Simulation summary

Formula & Symmetry & Case & Method & Elastic strain energy [meV atom⁻¹] & σ$_{uniaxial}$ (tensile > 0) [GPa] \\
\hline
monoclinic WMo$_{2}$S$_{2}$Se$_{4}$ & Cm & +1.2% uniaxial strain along [010] & optB88-vdW & 1.514 & 1.964 \\